Simulation summary

| Formula | Symmetry | System | Functional | Remark | net spin moment [μB per atom] |
|---|---|---|---|---|---|
| CoO | P63mc | (11-20) surface, 8.6 Å film | LDA | not the ground state | 0.75 |
| CoFe₃Ta₂ | - | film with its surfaces parallel to the (101̄0) planes, thickness t ≈ 12 Å (ordered-cell indices), Mn substitution at the outermost Fe sites | vdW-DF2 | - | 0.58 |
| WCrFeAl | F-43m | (110) surface, 4.1 Å film | PBEsol+SOC | - | 0.69 |
| NiCo₃ | R3̄m, no. 166 | (112̄0) face, film thickness 6.1 Å | HSE06 | - | 1.66 |
| FeIn₂Se₄ (iron diindium tetraselenide) | I4̄2m, no. 121 | - | r2SCAN | - | 0.57 |
| GaIrFeTi | F4̄3m, no. 216 | (110) face, film thickness 10.5 Å | vdW-DF2 | - | 0.15 |
| IrCo | P-3m1 | (10-10) surface, 9.2 Å film | HSE06 | - | 1.29 |
| Ni₅Pt₂Co₂ | C2/m, no. 12 | - | LDA | - | 0.83 |